Simulation summary

When the initial uptake of HfCl4 after the inhibitor hexafluoroacetylacetone (enol) (100 Pa; a full layer wherever it stays) on bare W(110) versus amorphous Si3N4 with 4.3 NH2 and 4.3 NH per nm² (precursor at 10 Pa) is calculated with transition-state theory on rev-vdW-DF2//r2SCAN+rVV10 (no better than guessing on published processes) (remark: this method missed its lab check on sticking probabilities; first steps on ideal surfaces, not a film's selectivity; one patch of a glass that a learned potential made; the limits are for a further step that takes 1 s or no time; the slab has a lower form; this approach missed its lab check on selectivity; uptake on W(110) is rough), the lower limit of log10 of the uptake rate on W(110) over that on Si3N4 (150 °C) is 14.4, the lower limit of log10 of the uptake rate on W(110) over that on Si3N4 (250 °C) is 9.3, the lower limit of log10 of the uptake rate on W(110) over that on Si3N4 (350 °C) is 5.9, the upper limit of log10 of the uptake rate on W(110) over that on Si3N4 (150 °C) is 18.2, the upper limit of log10 of the uptake rate on W(110) over that on Si3N4 (250 °C) is 15.8 and the upper limit of log10 of the uptake rate on W(110) over that on Si3N4 (350 °C) is 14.2.